| Compound | Symmetry | System | Method | Remark | Result |
|---|---|---|---|---|---|
| NbCuO3 | C2/m | neutral Nb-site vacancy (V_Nb), site 4h at 0 0.2 0.5, Nb-rich | r2SCAN meta-GGA | ends as Cu on Nb's site, 4.5 Å from a vacancy of Cu | defect formation energy 8.82 eV |
| silver aluminate (AgAlO2) | P6_3/mmc | substitutional Si on the Al site (Si_Al), in equilibrium with the phases into which the crystal would decompose | r2SCAN with HSE06 band edges | further charges may be stable | formation energy with Fermi level in mid gap 1.14 eV |
| Rb2As3 | Fmmm | - | r2SCAN+rVV10 shifted to the HSE06 gap | - | refractive index at 589 nm 1.62 |
| strontium germanate (SrGeO3) | P-1 | substitutional As on the Ge site (As_Ge), site 2i at 0.24 0.2 0.86, in the growth that favours it most | r2SCAN with HSE06 band edges | - | formation energy with Fermi level in mid gap 0.20 eV |
| LuTi2Ga4 | I4/mmm | - | r2SCAN meta-GGA | - | Neel temperature 117 K |
| CaLa2Au | P4mm | - | r2SCAN meta-GGA | - | mean Bader charge (Ca) 1.25 e; mean Bader charge (La) 0.25 e; mean Bader charge (Au) -1.74 e |
| Ir2TaHfCa | I-4m2 | - | r2SCAN meta-GGA | - | quadrupole coupling size (Hf) 2246 MHz; highest NQR line (Hf) 481 MHz |
| film of amorphous Si0.7Ba0.3O1.03N0.44 on single-layer molybdenum diselenide | - | - | r2SCAN with hybrid band edges | a learned potential made the glass; this method failed its lab check | hole barrier 1.118 eV |
| CrSb2F | I4/mmm | - | r2SCAN with spin–orbit coupling | - | orbital moments (spins along c, Cr) -0.010 μB; orbital moments (spins along a, Cr) 0.004 μB |
| Zn6IrNiSr2 | R-3m | 193Ir nuclear gamma resonance (NGR) spectrum | r2SCAN meta-GGA | - | quadrupole splitting (Ir) 0.54 mm/s; field gradient Vzz (Ir) 3.49 ×10²¹ V/m²; field gradient's asymmetry (Ir) 0.03 |
| Rb6CuF12 | R-3 | - | r2SCAN shifted to the HSE06 gap | - | birefringence at long wavelengths 0.049; birefringence at 589 nm 0.065; Abbe number 21 |
| Pd6AuAl2 | C2/m | 197Au Mössbauer spectrum | r2SCAN meta-GGA | - | quadrupole splitting (Au) 1.31 mm/s; field gradient Vzz (Au) 10.8 ×10²¹ V/m²; field gradient's asymmetry (Au) 0.96 |
| MoNb2O8 | P1 | substitutional F on the O site (F_O), site 1a at 1.0 0.55 0.0, in the growth that favours it most | r2SCAN with HSE06 band edges | further charges may be stable | formation energy with Fermi level in mid gap -0.93 eV |
| ordered Mg0.75Hg0.25Se | Pmn2_1 | - | r2SCAN+rVV10 | - | rms displacement along one axis at 298 K (Mg) 0.131 Å; rms displacement along one axis at 298 K (Hg) 0.164 Å; rms displacement along one axis at 298 K (Se) 0.123 Å |
| GaAu | Cmcm | 197Au nuclear gamma resonance (NGR) spectrum | r2SCAN meta-GGA | - | quadrupole splitting (Au) 2.87 mm/s; field gradient Vzz (Au) 25.9 ×10²¹ V/m²; field gradient's asymmetry (Au) 0.51 |
| PbI2 on PtSe2 | - | - | r2SCAN+rVV10 with HSE06 band edges | - | electron barrier from the lower sheet into the upper -0.256 eV |